| Crystal | Symmetry | Case | Method | Remark | Result |
|---|---|---|---|---|---|
| Sc2Te3 | C2/m | neutral Sc interstitial, 30-atom cell | HSE | - | theoretical widest gap near the Fermi level 0.405 eV; theoretical gap between filled and empty levels 0.000 eV |
| monoclinic InAlTe$_3$ | Cc, No. 9 | - | N12-SX | doubtful | hole mass (harmonic mean over directions) 0.467 m_e |